First-principles data

DFT (LDA) run on Li3BiSe4 (I-42m) finished: computed band gap = 0.53 eV
PET-MAD-S 1.6 (machine-learned potential) run on BaSrNi2Sn2 (Cm), +1.5% biaxial strain in the (001) plane, other dimensions held finished: energy relative to the unstrained cell = 3.585 meV/atom, mean in-plane stress, positive in tension = 1.440 GPa
DFT-r2SCAN run on W2Ru3Ni (Cm), -1.2% biaxial strain in the (100) plane finished: volume = 13.8 Å³/atom
LAK run on Hf₃ZrC₃N (Amm2) finished: computed band gap = 0.00 eV
PET-MAD-S 1.6 (machine-learned potential) run on Cs₂SI₂Br₄ (I4/mmm) finished: elastic constant C44 = 7.84 GPa, Poisson's ratio (Hill average) = 0.298, longitudinal speed of sound in a polycrystal = 2.069 km/s, transverse speed of sound in a polycrystal = 1.110 km/s, elastic Debye temperature = 110.8 K
DFT-r2SCAN run on MnFe4Al3 (P4/mmm), +1% uniaxial strain along [001] (remark: doubtful: it relaxed to a cell whose proportions differ from the given one's by over 8%) finished: volume = 12.9 Å³/atom
DFT-r2SCAN run on WPtS₃Se (Pm) finished: density of states within about 0.2 eV of the Fermi level = 0.372 states/eV per atom
MACE-MPA-0 (machine-learned potential) run on Co₄Ni₂Pd₃ (Immm) finished: energy of formation = 0.06 eV/atom
DFT-HSE06 run on Rb₂SnH₅F (I4mm), +2.25% axial strain in the [100] direction finished: computed smallest direct gap = 3.237 eV, median energy of the optical transitions = 8.925 eV, energy relative to the unstrained cell = 0.420 meV/atom, uniaxial stress, positive in tension = 0.387 GPa
DFT-PBEsol run on Mn₂Fe₃Pt₅ (P4/mmm) (remark: not the ground state) finished: energy of formation = -0.20 eV/atom
r²SCAN-L run on Te₄As₃PSe₂ (Cm) finished: computed smallest direct gap = 0.425 eV
DFT-HSE06 run on Ti2CoAl4 (Cm) finished: volume = 14.8 Å³/atom
B3PW91 run on NaFeCr₂O₈ (C2/m) finished: net moment = 0.42 μB/atom
DFT-PBEsol run on Zr₂CoNiBi₂ (P4̄m2) finished: volume = 19.5 Å³/atom
PET-MAD-S 1.6 (machine-learned potential) run on zinc nitride (Fmmm), -3.6% axial strain in the [001] direction finished: energy relative to the unstrained cell = 15.77 meV/atom, uniaxial stress, positive in tension = -12.57 GPa
DFT-PBEsol run on CoPtCuAl₃ (Pmm2) finished: lattice constant a = 4.191 Å, lattice constant b = 4.197 Å, lattice constant c = 5.424 Å, density = 6.936 g/cm³, mean distance to the nearest neighbour = 2.468 Å